DFT results

We ran rev-vdW-DF2 on solid Gd(bipy)(S2CNEt2)3 (crystalline molecular solid, P21/c symmetry, primitive-cell Z = 4) and found that its average Gd-S bond distance is 2.847 Å, its average Gd-N bond distance is 2.562 Å, its shortest S···H contact between neighbouring molecules is 2.65 Å, its shortest C···H contact between neighbouring molecules is 2.66 Å and its nearest H–H distance between neighbouring molecules is 2.14 Å.